[BEEF-vdW] Sc4CSe3 (space group I4/mmm): formation energy from the elements = -1.30 eV per atom
[optPBE-vdW] CsGdS2 (space group R-3m), Ba substituting for Cs, 1 in 7 (remark: doubtful: it includes the strain energy of another functional's geometry): ΔE_sub = -0.25 eV